DFT results

compound, system, method, remark, parent-crystal ΔE vs. bulk monoclinic (P21/c) [meV per cation]
"slab model of the orthorhombic Pca21 ZrO2 (101) surface (free-standing, 8 cation layers)", "polar axis c, with 1 × (O replaced by 2 Cl) on each face per 37 Å² cell, faces named by its polarization as cut", r2SCAN+rVV10, not checked against measurements, 34.8
unsupported (112) nanosheet comprising 7 cationic layers of t-HfO2 (P42/nmc), "indexed on a 3.6 × 3.6 × 5.2 Å cell, bare", PBEsol on r2SCAN+rVV10 geometries, not checked against measurements, 134.8
unsupported (110) nanosheet comprising 6 cationic layers of t-Hf0.5Zr0.5O2 (P42/nmc), "indexed on a 3.6 × 3.6 × 5.2 Å cell, Hf and Zr in alternate planes, with 1 HCl taken up on each face per 26 Å² cell", r2SCAN on r2SCAN+rVV10 geometries, not checked against measurements, 114.1